First-principles data

crystal & system & theory & remark & core-level Hf 4f7/2 binding energy (from the vacuum level of the adsorbate-free surface, calibrated to one measured line) [eV] \\
\hline
hydroxylated monoclinic HfO$_{2}$ (001) facet with 7.6 μ-OH groups per nm² & surface Hf atom (bonded to 6 O, and to 2 F of the adsorbate; 1.3 Å below the adsorbate-free surface's top heavy atom) beside reacted XeF2 (split into Xe (with no bond to the surface) and 2 × F (on Hf)), adsorption density 0.95 nm⁻² & HSE06 ΔSCF on r²SCAN+rVV10 geometries & its lab check passed, but had no case like this; its calibration, in a metal, may not carry over; other products may be lower; less sure for a transition metal in a compound & 21.88 \\